Calculated properties

| crystal | symmetry | case | method | result |
|---|---|---|---|---|
| ordered In0.6Al0.4As | R3m | +2% biaxial strain in the (0001) plane | PET-OMAD-S+D3(BJ) (machine-learned potential) | strain energy 7.941 meV atom⁻¹; average in-plane stress (tensile positive) 2.414 GPa |
| WMoS4 | P-6m2 | - | rev-vdW-DF2 | E_f -1.00 eV/atom |